{"compound": "wurtzite-type AlN containing Hf at 6.25% of cation sites and charge-balancing cation vacancies at 2.08% of cation sites", "system": "no applied stress, one SQS realization with cell contents Al44Hf3N48, uniformly poled (one domain)", "method": "r²SCAN", "remark": "the same calculation in r2SCAN+rVV10 missed its lab check", "d33 [pm/V]": 6.7, "d31 [pm/V]": -2.5, "d15 [pm/V]": -2.7, "substrate-clamped piezoelectric response d33,f along c [pm/V]": 5.01}
{"compound": "wurtzite-structure GaN containing 16.7 at.% beryllium and 16.7 at.% titanium relative to total cations", "system": "no applied stress, one SQS realization with cell contents Ga32Be8Ti8N48, uniformly poled (one domain)", "method": "HSE", "remark": "the same calculation in r2SCAN+rVV10 missed its lab check", "d33 [pm/V]": 4.7, "d31 [pm/V]": -1.6, "d15 [pm/V]": -0.9, "substrate-clamped piezoelectric response d33,f along c [pm/V]": 3.60}
{"compound": "wurtzite-structure GaN containing 4.17 at.% strontium and 4.17 at.% silicon relative to total cations", "system": "no applied stress, one SQS realization with cell contents Ga44Sr2Si2N48, uniformly poled (one domain)", "method": "r²SCAN+rVV10", "remark": "this method missed its lab check", "d33 [pm/V]": 2.9, "d31 [pm/V]": -1.5, "d15 [pm/V]": -3.8, "substrate-clamped piezoelectric response d33,f along c [pm/V]": 2.06}
{"compound": "La,Ce-codoped polar orthorhombic (Pca2_1) HfO2 with La on 12.5% and Ce on 6.25% of the cation sites and compensating vacancies on 3.12% of the O sites", "system": "fully relaxed, one Hf26La4Ce2O62 special quasirandom structure (SQS), single-domain, x_1 along the long axis and x_3 along P, with P referenced to fluorite", "method": "HSE", "remark": "not checked against measurements; the polar phase is strongly distorted", "d33 [pm/V]": -1.3, "d31 [pm/V]": -3.5, "d32 [pm/V]": -1.0, "d15 [pm/V]": 0.6, "d24 [pm/V]": 5.1, "substrate-clamped piezoelectric response d33,f along c [pm/V]": -2.53}
{"compound": "wurtzite-structure AlN containing 8.33 at.% magnesium and 8.33 at.% zirconium relative to total cations", "system": "no applied stress, one SQS realization with cell contents Al40Mg4Zr4N48, uniformly poled (one domain)", "method": "LDA", "remark": "the same calculation in r2SCAN+rVV10 missed its lab check", "d33 [pm/V]": 10.8, "d31 [pm/V]": -4.2, "d15 [pm/V]": -3.6, "substrate-clamped piezoelectric response d33,f along c [pm/V]": 7.27}
{"compound": "polar orthorhombic (Pca21) HfO2 with La on 6.25% of the cation sites, compensating vacancies on 1.56% of the O sites and uncompensated vacancies on 3.12% of the O sites", "system": "stress-free, one quasi-random Hf30La2O61 cell, single domain, axis 1 the long one and 3 along the polarization as counted from fluorite", "method": "r²SCAN+rVV10", "remark": "not checked against measurements", "d33 [pm/V]": -3.0, "d31 [pm/V]": -2.2, "d32 [pm/V]": -2.1, "d15 [pm/V]": -2.4, "d24 [pm/V]": 6.5, "substrate-clamped piezoelectric response d33,f along c [pm/V]": -4.44}
{"compound": "Ga-doped wurtzite AlN with Ga on 8.33% of cation sites", "system": "no applied stress, one SQS realization with cell contents Al44Ga4N48, uniformly poled (one domain)", "method": "GGA-PBEsol", "remark": "the same calculation in r2SCAN+rVV10 missed its lab check", "d33 [pm/V]": 5.5, "d31 [pm/V]": -2.3, "d15 [pm/V]": -3.2, "substrate-clamped piezoelectric response d33,f along c [pm/V]": 4.13}
{"compound": "polar Pca2₁ ZrO2 with cation-site fractions of 3.12% Lu and 3.12% Ta", "system": "fully relaxed, one Zr30LuTaO64 special quasirandom structure (SQS), single-domain, x_1 along the long axis and x_3 along P, with P referenced to fluorite", "method": "r²SCAN", "remark": "not checked against measurements", "d33 [pm/V]": -1.9, "d31 [pm/V]": -4.3, "d32 [pm/V]": -2.8, "d15 [pm/V]": -3.8, "d24 [pm/V]": 8.7, "substrate-clamped piezoelectric response d33,f along c [pm/V]": -3.95}
{"compound": "wurtzite-structure GaN containing 8.33 at.% zinc and 8.33 at.% hafnium relative to total cations", "system": "no applied stress, one SQS realization with cell contents Ga40Zn4Hf4N48, uniformly poled (one domain)", "method": "r²SCAN", "remark": "the same calculation in r2SCAN+rVV10 missed its lab check", "d33 [pm/V]": 4.7, "d31 [pm/V]": -2.1, "d15 [pm/V]": -3.0, "substrate-clamped piezoelectric response d33,f along c [pm/V]": 3.34}
{"compound": "Mg-doped wurtzite ZnO with Mg on 50% of cation sites", "system": "no applied stress, one SQS realization with cell contents Zn24Mg24O48, uniformly poled (one domain)", "method": "LDA", "remark": "the same calculation in r2SCAN+rVV10 missed its lab check", "d33 [pm/V]": 17.7, "d31 [pm/V]": -7.9, "d15 [pm/V]": -10.6, "substrate-clamped piezoelectric response d33,f along c [pm/V]": 8.30}
{"compound": "polar orthorhombic (Pca21) HfO2 with La on 6.25% of the cation sites, Sc on 6.25% of the cation sites and compensating vacancies on 3.12% of the O sites", "system": "stress-free, one quasi-random Hf28La2Sc2O62 cell, single domain, axis 1 the long one and 3 along the polarization as counted from fluorite", "method": "r²SCAN+rVV10", "remark": "not checked against measurements", "d33 [pm/V]": -2.6, "d31 [pm/V]": -1.7, "d32 [pm/V]": -3.1, "d15 [pm/V]": -2.4, "d24 [pm/V]": 5.6, "substrate-clamped piezoelectric response d33,f along c [pm/V]": -4.07}
{"compound": "polar Pca2₁ HfO2 with cation-site fractions of 6.25% Lu and 6.25% Ta", "system": "fully relaxed, one Hf28Lu2Ta2O64 special quasirandom structure (SQS), single-domain, x_1 along the long axis and x_3 along P, with P referenced to fluorite", "method": "r²SCAN", "remark": "not checked against measurements", "d33 [pm/V]": -1.5, "d31 [pm/V]": -4.0, "d32 [pm/V]": -1.7, "d15 [pm/V]": -3.2, "d24 [pm/V]": 6.9, "substrate-clamped piezoelectric response d33,f along c [pm/V]": -3.17}
{"compound": "wurtzite Al0.75Sc0.25N in which Mg replaces 2.08% of the cations and O replaces 2.08% of the anions", "system": "no applied stress, one SQS realization with cell contents Al35Sc12MgN47O, uniformly poled (one domain)", "method": "r²SCAN+rVV10", "remark": "this method missed its lab check", "d33 [pm/V]": 15.9, "d31 [pm/V]": -5.9, "d15 [pm/V]": -2.7, "substrate-clamped piezoelectric response d33,f along c [pm/V]": 9.52}
{"compound": "nickel-doped HfO2 in the polar Pca2_1 phase, Ni on 6.25% of cation sites with compensating V_O on 3.12% of O sites", "system": "fully relaxed, one Hf30Ni2O62 special quasirandom structure (SQS), single-domain, x_1 along the long axis and x_3 along P, with P referenced to fluorite", "method": "r²SCAN", "remark": "not checked against measurements", "d33 [pm/V]": -0.7, "d31 [pm/V]": -2.4, "d32 [pm/V]": -1.7, "d15 [pm/V]": -1.7, "d24 [pm/V]": 7.2, "substrate-clamped piezoelectric response d33,f along c [pm/V]": -1.99}
{"compound": "La,Sc-codoped polar orthorhombic (Pca2_1) Hf0.5Zr0.5O2 with La on 3.12% and Sc on 3.12% of the cation sites and compensating vacancies on 1.56% of the O sites", "system": "fully relaxed, one Hf15Zr15LaScO63 special quasirandom structure (SQS), single-domain, x_1 along the long axis and x_3 along P, with P referenced to fluorite", "method": "HSE", "remark": "not checked against measurements", "d33 [pm/V]": -1.6, "d31 [pm/V]": -3.6, "d32 [pm/V]": -2.5, "d15 [pm/V]": -3.9, "d24 [pm/V]": 5.8, "substrate-clamped piezoelectric response d33,f along c [pm/V]": -3.40}
{"compound": "iron-doped ZrO2 in the polar Pca2_1 phase, Fe on 6.25% of cation sites with compensating V_O on 1.56% of O sites", "system": "fully relaxed, one Zr30Fe2O63 special quasirandom structure (SQS), single-domain, x_1 along the long axis and x_3 along P, with P referenced to fluorite", "method": "r²SCAN", "remark": "not checked against measurements", "d33 [pm/V]": -1.0, "d31 [pm/V]": -4.1, "d32 [pm/V]": -3.3, "d15 [pm/V]": -3.9, "d24 [pm/V]": 11.3, "substrate-clamped piezoelectric response d33,f along c [pm/V]": -3.13}
{"compound": "Sc-substituted wurtzite AlN (25% of all cation sites) with neighboring c-plane cation layers filled one by one", "system": "Al36Sc12N48 supercell, zero stress, monodomain", "method": "LDA", "d33 [pm/V]": 8.3, "d31 [pm/V]": -3.5, "d15 [pm/V]": -6.7, "substrate-clamped piezoelectric response d33,f along c [pm/V]": 5.37}
{"compound": "ZrO2 (polar orthorhombic, No. 29) doped with Sc on 6.25% of cation sites and F on 3.12% of anion sites", "system": "fully relaxed, one Zr30Sc2O62F2 special quasirandom structure (SQS), single-domain, x_1 along the long axis and x_3 along P, with P referenced to fluorite", "method": "LDA", "remark": "not checked against measurements", "d33 [pm/V]": -3.1, "d31 [pm/V]": -0.8, "d32 [pm/V]": -2.9, "d15 [pm/V]": -2.2, "d24 [pm/V]": 8.3, "substrate-clamped piezoelectric response d33,f along c [pm/V]": -4.35}
{"compound": "Lu-doped wurtzite AlN with Lu on 16.7% of cation sites", "system": "no applied stress, one SQS realization with cell contents Al40Lu8N48, uniformly poled (one domain)", "method": "LDA", "remark": "the same calculation in r2SCAN+rVV10 missed its lab check", "d33 [pm/V]": 11.6, "d31 [pm/V]": -4.7, "d15 [pm/V]": -3.5, "substrate-clamped piezoelectric response d33,f along c [pm/V]": 7.23}
{"compound": "B-doped wurtzite Al0.75Sc0.25N with B on 4.17% of cation sites", "system": "no applied stress, one SQS realization with cell contents Al34Sc12B2N48, uniformly poled (one domain)", "method": "HSE", "remark": "the same calculation in r2SCAN+rVV10 missed its lab check", "d33 [pm/V]": 15.0, "d31 [pm/V]": -5.5, "d15 [pm/V]": -1.9, "substrate-clamped piezoelectric response d33,f along c [pm/V]": 9.13}
{"compound": "wurtzite-structure ZnO containing 25 at.% lithium and 25 at.% gallium relative to total cations", "system": "no applied stress, one SQS realization with cell contents Zn24Li12Ga12O48, uniformly poled (one domain)", "method": "r²SCAN+rVV10", "remark": "this method missed its lab check", "d33 [pm/V]": 13.1, "d31 [pm/V]": -6.2, "d15 [pm/V]": -13.6, "substrate-clamped piezoelectric response d33,f along c [pm/V]": 7.44}
{"compound": "Er-doped wurtzite AlN with Er on 50% of cation sites", "system": "no applied stress, one SQS realization with cell contents Al24Er24N48, uniformly poled (one domain)", "method": "GGA-PBEsol", "remark": "the same calculation in r2SCAN+rVV10 missed its lab check", "d33 [pm/V]": 41.3, "d31 [pm/V]": -16.5, "d15 [pm/V]": -2.9, "substrate-clamped piezoelectric response d33,f along c [pm/V]": 17.12}
{"compound": "wurtzite Al0.67Sc0.33N with Lu on 4.17% of the cation sites", "system": "stress-free, one quasi-random Al30Sc16Lu2N48 cell, single domain", "method": "r²SCAN+rVV10", "remark": "this method missed its lab check", "d33 [pm/V]": 27.0, "d31 [pm/V]": -9.7, "d15 [pm/V]": -2.2, "substrate-clamped piezoelectric response d33,f along c [pm/V]": 13.55}
{"compound": "Nd-doped wurtzite AlN with Nd on 4.17% of cation sites", "system": "no applied stress, one SQS realization with cell contents Al46Nd2N48, uniformly poled (one domain)", "method": "GGA-PBEsol", "remark": "the same calculation in r2SCAN+rVV10 missed its lab check", "d33 [pm/V]": 6.7, "d31 [pm/V]": -2.8, "d15 [pm/V]": -4.0, "substrate-clamped piezoelectric response d33,f along c [pm/V]": 4.85}
{"compound": "wurtzite AlN in which Be replaces 8.33% of the cations and O replaces 8.33% of the anions", "system": "no applied stress, one SQS realization with cell contents Al44Be4N44O4, uniformly poled (one domain)", "method": "r²SCAN+rVV10", "remark": "this method missed its lab check", "d33 [pm/V]": 5.2, "d31 [pm/V]": -1.8, "d15 [pm/V]": -2.0, "substrate-clamped piezoelectric response d33,f along c [pm/V]": 4.28}
{"compound": "wurtzite GaN with Dy on 8.33% of the cation sites", "system": "stress-free, one quasi-random Ga44Dy4N48 cell, single domain", "method": "LDA", "remark": "the same calculation in r2SCAN+rVV10 missed its lab check", "d33 [pm/V]": 4.8, "d31 [pm/V]": -2.3, "d15 [pm/V]": -3.8, "substrate-clamped piezoelectric response d33,f along c [pm/V]": 3.29}
{"compound": "polar o-Hf0.5Zr0.5O2 with 6.25% of the cations replaced by Ce", "system": "fully relaxed, one Hf15Zr15Ce2O64 special quasirandom structure (SQS), single-domain, x_1 along the long axis and x_3 along P, with P referenced to fluorite", "method": "GGA-PBEsol", "remark": "not checked against measurements", "d33 [pm/V]": -2.6, "d31 [pm/V]": -2.2, "d32 [pm/V]": -2.4, "d15 [pm/V]": -2.4, "d24 [pm/V]": 8.7, "substrate-clamped piezoelectric response d33,f along c [pm/V]": -4.15}
{"compound": "polar Pca2₁ ZrO2 with cation-site fractions of 12.5% Lu and 12.5% Ta", "system": "fully relaxed, one Zr24Lu4Ta4O64 special quasirandom structure (SQS), single-domain, x_1 along the long axis and x_3 along P, with P referenced to fluorite", "method": "LDA", "remark": "not checked against measurements", "d33 [pm/V]": -3.4, "d31 [pm/V]": -1.4, "d32 [pm/V]": -2.3, "d15 [pm/V]": -2.1, "d24 [pm/V]": 9.2, "substrate-clamped piezoelectric response d33,f along c [pm/V]": -4.76}
{"compound": "yttrium-doped Hf0.5Zr0.5O2 in the polar Pca2_1 phase, Y on 6.25% of cation sites with compensating V_O on 1.56% of O sites", "system": "fully relaxed, one Hf15Zr15Y2O63 special quasirandom structure (SQS), single-domain, x_1 along the long axis and x_3 along P, with P referenced to fluorite", "method": "HSE", "remark": "not checked against measurements", "d33 [pm/V]": -1.5, "d31 [pm/V]": -3.2, "d32 [pm/V]": -2.1, "d15 [pm/V]": -3.4, "d24 [pm/V]": 6.4, "substrate-clamped piezoelectric response d33,f along c [pm/V]": -3.03}
{"compound": "polar orthorhombic (Pca21) HfO2 with Y on 3.12% of the cation sites, Sc on 3.12% of the cation sites and compensating vacancies on 1.56% of the O sites", "system": "stress-free, one quasi-random Hf30YScO63 cell, single domain, axis 1 the long one and 3 along the polarization as counted from fluorite", "method": "LDA", "remark": "not checked against measurements", "d33 [pm/V]": -2.4, "d31 [pm/V]": -1.1, "d32 [pm/V]": -1.8, "d15 [pm/V]": -1.3, "d24 [pm/V]": 7.8, "substrate-clamped piezoelectric response d33,f along c [pm/V]": -3.40}
{"compound": "Zn-doped wurtzite BeO with Zn on 50% of cation sites", "system": "no applied stress, one SQS realization with cell contents Be24Zn24O48, uniformly poled (one domain)", "method": "LDA", "remark": "not checked against measurements", "d33 [pm/V]": 5.8, "d31 [pm/V]": -2.8, "d15 [pm/V]": -4.7, "substrate-clamped piezoelectric response d33,f along c [pm/V]": 3.65}
{"compound": "polar Pca2₁ HfO2 with cation-site fractions of 3.12% Ba and 6.25% Nb", "system": "fully relaxed, one Hf29Nb2BaO64 special quasirandom structure (SQS), single-domain, x_1 along the long axis and x_3 along P, with P referenced to fluorite", "method": "GGA-PBEsol", "remark": "not checked against measurements", "d33 [pm/V]": -2.2, "d31 [pm/V]": -3.9, "d32 [pm/V]": -1.8, "d15 [pm/V]": -2.4, "d24 [pm/V]": 9.5, "substrate-clamped piezoelectric response d33,f along c [pm/V]": -4.05}